Simulation summary

We ran DFT-LDA on SiH3BrClF [Pnma] (remark: doubtful) and found that its harmonic average of the effective mass of holes over crystal directions is 3.684 m_e.
When Sn2Ge5Se3Te4 [#8] (+1% biaxial strain parallel to (100)) is calculated with r²SCAN, the mean atomic volume is 29 Å³/atom.
When PbCdS2 [#122] (lattice fixed to that of PbZnS2) is calculated with r²SCAN, the nearest-neighbor distance averaged over all atoms is 2.530 Å and the average Cd-site bond length (4 nearest neighbors) is 2.457 Å.
When C10H8N2O2Se [P-1] is calculated with r2SCAN+D3(BJ), the mean atomic volume is 10 Å³/atom.
When Y3NiZn2Al3 [#189] is calculated with PBEsol+DMFT, the largest screened d-shell local moment in the paramagnetic phase is 0.035 μB, the largest equal-time local magnetic moment of any d shell is 0.996 μB and the mass enhancement m*/m is 1.019.
We ran r²SCAN on Ca2ZrPbO6 [#14] and found that its average Ca-site bond length (8 nearest neighbors) is 2.576 Å.
We ran GGA-PBEsol on AgSbF6 [Fm-3m] and found that its formation enthalpy is -2.0 eV atom⁻¹.
When Tl2PbBr4 [C2/m] (-2.4% uniaxial strain along [100]) is calculated with GGA-PBEsol, the harmonic average of the effective mass of holes over crystal directions is 0.366 m_e, the strain energy per atom is 0.429 meV/atom and the uniaxial tensile stress (negative in compression) is -0.130 GPa.
When MgBeZn2S4 [#121] is calculated with r²SCAN, the mean atomic volume is 19 Å³/atom.
We ran GGA-PBEsol on Li4SnSiS6 [#1] and found that its mean atomic volume is 20 Å³/atom.
We ran r2SCANh on RbCrS2 [#15] (lattice fixed to that of RbCrSe2) and found that its magnetic moment is 0.0 μB per atom.
We ran optB88-vdW on Mo4CoNi3Si4 [#6] (lattice fixed to that of Ti4CoNi3Si4) and found that its density of states N(E) averaged over approximately EF ± 0.4 eV is 0.788 states/eV per atom.
When Y2P [#129] is calculated with r²SCAN, the density is 4.941 g cm⁻³, the nearest-neighbor distance averaged over all atoms is 2.910 Å, the unit-cell parameter a is 4.203 Å, the c-axis lattice parameter is 7.945 Å and the average P-site bond length (9 nearest neighbors) is 3.026 Å.
When WV2MoSe8 [Cm] (-2.4% biaxial strain in the (100) plane) is calculated with vdW-DF-cx, the density of states N(E) averaged over approximately EF ± 0.4 eV is 0.433 states/eV per atom.
When GaB2As3 [#186] (-0.5% biaxial strain parallel to (0001)) is calculated with TM, the density of states N(E) averaged over approximately EF ± 0.4 eV is 0.088 states/eV per atom.
We ran r²SCAN on Co4PtNi4 [#139] (+1.2% [100] uniaxial strain) and found that its density of states N(E) averaged over approximately EF ± 0.2 eV is 0.858 states/eV per atom, its degree of spin polarisation around EF is -67.01 %, its maximum local spin moment is 1.968 μB, its strain energy per atom is 1.310 meV/atom and its uniaxial tensile stress (negative in compression) is 2.920 GPa.
We ran HSE on CoPtNi3Al3 [#99] and found that its K0 is 196 GPa.
When Y4Au2ZnGa [#166] is calculated with r²SCAN, the elastic constant C33 is 113.6 GPa, the elastic constant C44 is 25.46 GPa, the VRH Poisson's ratio is 0.336, the polycrystalline longitudinal sound velocity is 3.846 km s⁻¹, the speed of sound (shear waves, polycrystal) is 1.913 km s⁻¹ and the θD^el is 224.4 K.
We ran SevenNet-l3i5 (machine-learned potential) on MnCo3Al2 [P4/mmm] and found that its formation enthalpy is -0.4 eV atom⁻¹.
When NbZr2C2 [Immm] is calculated with r²SCAN, the formation enthalpy is -0.8 eV atom⁻¹.
When Cd2Hg3Se2TeS2 [#6] (pressure: 4.5 GPa) is calculated with r²SCAN, the mean atomic volume is 26 Å³/atom.
When AgAlS2 [P3m1] (+1.5% shear strain between [1-100] and [0001]) is calculated with r²SCAN, the strain energy per atom is 0.279 meV/atom and the shear stress σs is 0.339 GPa.
When Au4CuZnGa2 [#123] is calculated with vdW-DF-cx (remark: doubtful: it includes the strain energy of another functional's geometry), the formation enthalpy is -0.1 eV atom⁻¹.
When Hf5PbSe8 [C2/m] is calculated with r2SCAN+rVV10, the average Hf-site bond length (6 nearest neighbors) is 2.736 Å.
When Hg3Zn2Te5 [Cm] is calculated with HSE, the calculated band gap Eg is 0.8 eV.
When GaAl5SbAs5 [#25] (strained +3% in shear between [100] and [010]) is calculated with HSE, the calculated direct band gap is 1.611 eV, the harmonic average of the effective mass of holes over crystal directions is 0.273 m_e, the strain energy per atom is 1.996 meV/atom and the shear stress σs is 0.906 GPa.
We ran r²SCAN on UPO [#129] (remark: doubtful) and found that its K0 is 127 GPa.
When Ag2CuSn2 [I4/mmm] is calculated with vdW-DF3-opt1, the mean atomic volume is 19 Å³/atom.
We ran r²SCAN on SnCd2S2Se [#107] and found that its unit-cell parameter a is 4.007 Å, its c-axis lattice parameter is 16.91 Å, its density is 5.953 g cm⁻³, its nearest-neighbor distance averaged over all atoms is 2.738 Å, its shortest center-to-vertex distance in the Sn coordination polyhedron is 2.724 Å and its maximum first-shell Sn–neighbour separation r_max is 3.031 Å.
When In4Al3P4As3 [R3m] is calculated with r²SCAN, the unit-cell parameter a is 4.103 Å, the c-axis lattice parameter is 70.44 Å, the density is 4.312 g cm⁻³, the nearest-neighbor distance averaged over all atoms is 2.459 Å, the shortest center-to-vertex distance in the In coordination polyhedron is 2.533 Å and the maximum first-shell In–neighbour separation r_max is 2.645 Å.
We ran mBJ on Mg2SnSi2O8 [C2/m] (on the lattice of Mg2SnGe2O8) (remark: doubtful) and found that its harmonic average of the effective mass of holes over crystal directions is 3.008 m_e.
We ran HSE on Wadsley–Roth Nb12WO33 (-1% biaxial strain parallel to (100)) and found that its mean atomic volume is 14 Å³/atom.